Simulation summary

the 180-degree domain wall lying in (010) in ferroelectric Pca21 HfO2 (with the tetragonal pattern kept and the polar layers shifted by half a cell) was studied in LDA on r²SCAN+rVV10 geometries (remark: not checked against measurements), where its γ_DW equals 406.4 mJ/m² and its barrier for the whole wall to move one step, with oxygen staying in its cation tetrahedron equals 131.3 mJ/m².

Within HSE06 on r²SCAN+rVV10 geometries, the 180° domain wall on (010) in polar orthorhombic (Pca21) Hf0.5Zr0.5O2 (with the tetragonal pattern kept and the polar layers shifted by half a cell, cations ordered in planes that alternate along c, at +1% biaxial strain across the polar axis) (remark: not checked against measurements) is found to have a γ_DW of 262.5 mJ/m² and a barrier for the whole wall to move one step, with oxygen staying in its cation tetrahedron of 8.0 mJ/m².

Within r²SCAN+rVV10, the 180° polarization domain wall on (21-30) in wurtzite-structure LiI (an IDB* with a kink every 2½ cells, whose step moves those kinks, at -3% biaxial strain across the polar axis) (remark: not checked against measurements) is found to have a γ_DW of 42.5 mJ/m², an E_a for one-step motion of the whole domain wall, per unit area of 29.1 mJ/m², a lattice depinning field of the domain wall moving as a whole, 0 K of 20 MV/cm and a polarisation difference between the two domains separated by the wall of 49.9 μC cm⁻².

the 180° polarization domain wall on (21-30) in wurtzite-structure GaN (an IDB* with a kink every 2½ cells, whose step moves those kinks, at -4% biaxial strain across the polar axis) was studied in LDA on r²SCAN+rVV10 geometries (remark: not checked against measurements), where its γ_DW equals 499.6 mJ/m² and its E_a for one-step motion of the whole domain wall, per unit area equals 306.0 mJ/m².